1. Zn-Ti co-doped h-BN-like AlN (8.33% Zn, 8.33% Ti of cation sites), constrained to be planar, epitaxially strained to the (0001) plane of the wurtzite phase at -1% biaxial strain, single Al40Zn4Ti4N48 SQS: r2SCAN+rVV10 mean Bader charge on Al atoms 2.52 e, mean Bader charge on Zn atoms 1.12 e, mean Bader charge on Ti atoms 2.04 e, mean Bader charge on N atoms -2.37 e
2. HfO2:(Al,Nb) in the polar Pca2₁ phase, on 6.25% and 6.25% of cation sites respectively, -2% biaxial strain relative to the polar phase's (001) plane, lowest-energy orientation for this phase, one Hf28Al2Nb2O64 SQS cell: r2SCAN+rVV10 mean Bader charge on Al atoms 2.60 e, mean Bader charge on Hf atoms 2.73 e, mean Bader charge on Nb atoms 2.88 e, mean Bader charge on O atoms -1.36 e